Simulation summary

According to binary-encounter-Bethe (BEB) theory on G0W0 levels//ωB97X-D3(BJ), gaseous AlCl2(OiPr) (name: dichloro(isopropoxo)aluminium) (remark: this method missed its lab check) has a peak value of the total electron ionisation cross-section Q_ion of 19.3 Å².

At the binary-encounter-Bethe (BEB) theory on G0W0 levels//ωB97X-D3(BJ) level, gaseous WS2 (name: tungsten disulfide) (remark: not checked against measurements; a ground state's spin is unsure) shows a peak value of the total electron ionisation cross-section Q_ion of 14.1 Å² and an electron energy at which the ionization cross section peaks of 58 eV.

At the binary-encounter-Bethe (BEB) theory on G0W0 levels//ωB97X-D3(BJ) level, gaseous TeH(OSiMe3) (name: hydrido(trimethylsiloxo)tellurium) (remark: this method missed its lab check) shows a peak value of the total electron ionisation cross-section Q_ion of 20.3 Å².

According to binary-encounter-Bethe (BEB) theory on Hartree-Fock orbitals with an ωB97M-V threshold, gaseous TeHF (name: fluorohydridotellurium) (remark: this method missed its lab check) has a peak value of the total electron ionisation cross-section Q_ion of 5.91 Å².

According to binary-encounter-Bethe (BEB) theory on Hartree-Fock orbitals with an ωB97M-V threshold, gaseous SiFBrI2 (name: bromofluorodiiodosilane) (remark: this method missed its lab check) has a peak value of the total electron ionisation cross-section Q_ion of 16.6 Å².

According to binary-encounter-Bethe (BEB) theory on G0W0 levels//ωB97X-D3(BJ), gaseous InMe3(NMe3) (name: trimethyl(trimethylamine)indium) (remark: this method missed its lab check) has a peak value of the total electron ionisation cross-section Q_ion of 26.5 Å².

At the binary-encounter-Bethe (BEB) theory on Hartree-Fock orbitals with an ωB97M-V threshold level, gaseous Sc(NH2)(NEtMe)2 (name: amidobis(ethylmethylamido)scandium) (remark: not checked against measurements) shows a peak value of the total electron ionisation cross-section Q_ion of 27.1 Å² and an electron energy at which the ionization cross section peaks of 76 eV.

According to binary-encounter-Bethe (BEB) theory on Hartree-Fock orbitals with an ωB97M-V threshold, gaseous GeCl4(py) (name: tetrachloro(pyridine)germanium) (remark: this method missed its lab check) has a peak value of the total electron ionisation cross-section Q_ion of 26.0 Å².

According to binary-encounter-Bethe (BEB) theory on Hartree-Fock orbitals with an ωB97M-V threshold, gaseous SnH3Me (name: trihydrido(methyl)tin) (remark: this method missed its lab check) has a peak value of the total electron ionisation cross-section Q_ion of 8.21 Å².

According to binary-encounter-Bethe (BEB) theory on G0W0 levels//ωB97X-D3(BJ), gaseous SiH2(NH2)2 (name: diaminosilane) (remark: this method missed its lab check) has a peak value of the total electron ionisation cross-section Q_ion of 9.62 Å².

At the binary-encounter-Bethe (BEB) theory on Hartree-Fock orbitals with an ωB97M-V threshold level, gaseous Sn(dmamp)2 (name: bis(1-dimethylamino-2-methyl-2-propoxo)tin) (remark: this method missed its lab check) shows a peak value of the total electron ionisation cross-section Q_ion of 42.0 Å².

According to binary-encounter-Bethe (BEB) theory on Hartree-Fock orbitals with an ωB97M-V threshold, gaseous POI (name: iodooxophosphorus) (remark: this method missed its lab check) has a peak value of the total electron ionisation cross-section Q_ion of 9.14 Å².

According to binary-encounter-Bethe (BEB) theory on Hartree-Fock orbitals with an ωB97M-V threshold, gaseous As(OEt) (name: ethoxoarsenic) (remark: this method missed its lab check) has a peak value of the total electron ionisation cross-section Q_ion of 10.5 Å².

According to binary-encounter-Bethe (BEB) theory on G0W0 levels//ωB97X-D3(BJ), gaseous CaO (name: calcium monoxide) (remark: this method missed its lab check) has a peak value of the total electron ionisation cross-section Q_ion of 9.16 Å².

At the binary-encounter-Bethe (BEB) theory on G0W0 levels//ωB97X-D3(BJ) level, gaseous V(NMe2) (name: (dimethylamido)vanadium) (remark: not checked against measurements) shows a peak value of the total electron ionisation cross-section Q_ion of 14.4 Å² and an electron energy at which the ionization cross section peaks of 70 eV.

At the binary-encounter-Bethe (BEB) theory on G0W0 levels//ωB97X-D3(BJ) level, gaseous OsS (name: osmium monosulfide) (remark: not checked against measurements) shows a peak value of the total electron ionisation cross-section Q_ion of 10.9 Å² and an electron energy at which the ionization cross section peaks of 60 eV.

At the binary-encounter-Bethe (BEB) theory on G0W0 levels//ωB97X-D3(BJ) level, gaseous BMe(NH2)2 (name: diamino(methyl)borane) (remark: this method missed its lab check) shows a peak value of the total electron ionisation cross-section Q_ion of 10.8 Å².

According to binary-encounter-Bethe (BEB) theory on G0W0 levels//ωB97X-D3(BJ), gaseous SiMe3(NEt2) (name: (diethylamino)trimethylsilane) (remark: this method missed its lab check) has a peak value of the total electron ionisation cross-section Q_ion of 27.7 Å².

At the binary-encounter-Bethe (BEB) theory on G0W0 levels//ωB97X-D3(BJ) level, gaseous Co(CO)2(NO)(PH3) (name: dicarbonyl(nitrosyl)(phosphine)cobalt) (remark: not checked against measurements; spin-contaminated) shows a peak value of the total electron ionisation cross-section Q_ion of 17.9 Å² and an electron energy at which the ionization cross section peaks of 92 eV.

According to binary-encounter-Bethe (BEB) theory on G0W0 levels//ωB97X-D3(BJ), gaseous Al(nPr)Cl2 (name: dichloro(propyl)aluminium) (remark: this method missed its lab check) has a peak value of the total electron ionisation cross-section Q_ion of 18.3 Å².

At the binary-encounter-Bethe (BEB) theory on Hartree-Fock orbitals with an ωB97M-V threshold level, gaseous AsH2Et (name: ethylarsine) (remark: this method missed its lab check) shows a peak value of the total electron ionisation cross-section Q_ion of 10.3 Å².

At the binary-encounter-Bethe (BEB) theory on G0W0 levels//ωB97X-D3(BJ) level, gaseous SbCl2Br (name: bromodichloroantimony) (remark: this method missed its lab check) shows a peak value of the total electron ionisation cross-section Q_ion of 15.5 Å².

According to binary-encounter-Bethe (BEB) theory on G0W0 levels//ωB97X-D3(BJ), gaseous SnMe3(CH2Ph) (name: (benzyl)trimethyltin) (remark: this method missed its lab check) has a peak value of the total electron ionisation cross-section Q_ion of 31.5 Å².